First-principles data

Compound  Space group  System  Theory  Remark  Result  measured
indium gallium vanadium oxide (InGa3V4O16)  C2  -  SCAN+rVV10  doubtful  mh* (harmonic average over directions) 1.228 m0  -
Rb2KNb3O9  P3m1  -  CAM-B3LYP  -  theoretical band gap Eg 7.28 eV  -
F1 Mg2 N1  Fd-3m  -  HSE06  -  a 8.895 angstrom; ρ 3.081 g cm⁻³; average distance from each atom to its closest neighbor 2.159 angstrom; average distance from F to its 6 nearest neighbors 2.383 angstrom  F1 Mg2 N1 (tetragonal, I41/amd): density 3.07 g/cm³ (X-ray density, powder X-ray diffraction)
zirconium telluride (Zr5Te6)  P-3m1  Br_Te (site 3 of 3), on 1 of 18 sublattice sites  r2SCAN  -  a 11.77 angstrom; c lattice constant 7.177 angstrom; average bond length at the dopant site (5 nearest neighbors) 2.952 angstrom; atomic volume change ΔΩ/Ω0 -0.567 %  -